Calculated properties

With r2SCAN meta-GGA, we obtain for (111) cleavage through a layer of substitutional As on Si sites in Si [Fd-3m, #227] (3.9 As atoms/nm² (1 per 2 primitive surface cells), charge-neutral supercell, cleaved between atomic layers 2.36 Å apart, As on the relaxed cleavage surface) a Bader charge of As of -0.72 e, a shortest As-Si distance of 2.416 Å, a height of As above the outermost host atom of 0.37 Å and a magnetic moment of As of 0.01 μB. With LAK on r2SCAN geometries, we obtain for an In atom (with a share of the trapped electrons; neighbours O at 2.17, 2.20, 2.25 and 2.36 Å; nearest metal Ga at 2.66 Å; 4.73 Å from the defect) at an O vacancy holding one H (charge -1; as H on metal; the missing O was bonded to 1 In, 1 Ga and 1 Zn; nearest metals Zn at 1.5 Å, In at 2.1 Å, Ga at 2.5 Å, Zn at 3.3 Å and Zn at 3.4 Å) in amorphous oxide with a metal composition of In:Ga:Zn = 5:1:3 (remark: such values missed their lab check, which had only other elements; a learned potential made the glass; it may ionize in a larger cell; metals trap two of the electrons, and in HSE06 such forms are almost never as stable as charge +1; the sign means little, as η is near 1) a quadrupole coupling C_Q of ¹¹⁵In of -304 MHz and a field-gradient asymmetry η of 0.86. Calculations on gaseous Mg(OMe)2 (name: dimethoxomagnesium) with binary-encounter-Bethe (BEB) theory on G0W0 levels//ωB97X-D3(BJ) (remark: not checked against measurements) yield a total electron-impact ionization cross section at 70 eV of 12.7 Å², a total electron-impact ionization cross section at 100 eV of 12.5 Å², a total electron-impact ionization cross section at 200 eV of 10.1 Å², a total electron-impact ionization cross section at 500 eV of 5.98 Å² and a total electron-impact ionization cross section at 1000 eV of 3.64 Å². Calculations on a Si_Al-V_N pair in wurtzite AlN [P63mc, #186] (charge +1, spin 1/2, about Cs symmetry, nucleus: Si with 3 N at 1.79 to 1.80 Å, part of the defect and with the most spin) with HSE06 hybrid DFT (remark: the isotropic part lacks core polarization) yield a principal ²⁹Si hyperfine value (smallest in size) of -644 MHz, a principal ²⁹Si hyperfine value (middle in size) of -645 MHz and a principal ²⁹Si hyperfine value (largest in size) of -763 MHz. With rev-vdW-DF2, we obtain for the reaction Ir(hfac)(CO)2* → Ir(hfac)(CO)* + CO* on Ir(211) precovered with 4.4 Al per nm² (1.82 nm² cell, hfac: hexafluoroacetylacetonate) (remark: this method missed its lab check on clean surfaces' barriers; the clean surface's value is doubtful) an energy of the transition state less that on the clean surface, both relative to the gas of -0.99 eV. With r2SCAN meta-GGA, we obtain for Sr/Ta co-substituted Pca2₁ HfO2 (Sr on 6.25% of cation sites, Ta on 12.5% of cation sites) (zero stress, single Hf26Ta4Sr2O64 SQS, homogeneous polarization switching via Pbcm, O ions crossing the cation planes) (remark: not checked against measurements) a switching barrier of 161.0 meV per formula unit, an energy of the reversed state relative to the start, with the dopants left in place of -0.1 meV per formula unit and a spontaneous polarization (half the charge switched along c) of 74.2 μC/cm². With HSE06 hybrid DFT, we obtain for interstitial O near the interface of amorphous HfO2 on amorphous Al2O3 (4.9 Å into the amorphous Al2O3 from interface 1, bonded to 2 Al + 1 O at charge 0, bonded to 3 Al at charge -2, Fermi level at the VBM of amorphous HfO2, against O2 molecules) (remark: one site in one model; the defect moves or rebonds away from this site; not converged with the cell's size; its depth differs with its charge; not checked against measurements) a formation energy (charge -1) of 3.42 eV and a formation energy (charge -2) of 5.28 eV. Calculations on the aqueous cleavage of the Ta-O bond of TaO(OH)2-OTaO(OH)2 (a cluster model of Ta2O5) by OH⁻ (4 further explicit waters, etchant at 1 mol/L, hydrolysis) with LC-ωPBE-D3(BJ)/SMD//B3LYP-D4 (remark: this method missed its lab check; the change with temperature is unreliable; the metal has fewer neighbors than in many solids, so may react far more easily than its film; the metal may hold too few waters; ωB97M-V's barriers on metals are below measured ones; forms with a further bridge, which can be much lower, were left out) yield a log10 of the Eyring rate per bond in s⁻¹ (80 °C, 1 mol/L of etchant) of 4.3. With LAK on r2SCAN geometries, we obtain for an O atom (bonded to 2 Ga; to 3 Ga without the defect; 1.52 Å from the defect) at interstitial H (charge +1; as a hydroxyl; nearest metals Ga at 2.3 Å, Ga at 2.3 Å, Ga at 2.5 Å, Ga at 2.5 Å and Ga at 3.1 Å) in amorphous form of Ga2O3 (remark: such values missed their lab check; a learned potential made the glass) a quadrupole coupling C_Q of ¹⁷O of -5.14 MHz. With r2SCAN+rVV10//rev-vdW-DF2, we obtain for SiCl4 adsorbed on Si-terminated IrSi(011) (axes b < a < c) precovered with 7.6 Cl per nm² (1.57 nm² cell) (remark: the same calculation in rev-vdW-DF2 missed its lab check on clean surfaces) an adsorption energy (negative if bound) of -0.36 eV and a change in adsorption energy from the clean surface (positive if weaker) of 0.17 eV. With HSE06-D3(BJ)//r2SCAN+rVV10, we obtain for the reaction O-AlMe2* + tBuOH → O-AlMe(OtBu)* + CH4 (co-reactant's ligand exchange; following O-H* + AlMe3 → O-AlMe2* + CH4; the grafted Al is bonded to one O and one OH of the surface) on low-cristobalite SiO2(101) carrying 4.9 single (Q³) SiOH groups per 100 Å² (A_cell = 1.63 nm²) a lowest unoccupied level of the slab (after the step, with any gaseous product gone, relative to vacuum) of -0.98 eV. Calculations on the reaction InCl(g) → InCl* (adsorption of a growth species) on clean AlAs(001)-c(4×4)β (1.28 nm² cell) with r2SCAN+rVV10 (remark: not checked against measurements; a bond of the slab itself opens) yield an adsorption energy (negative if bound) of -1.04 eV.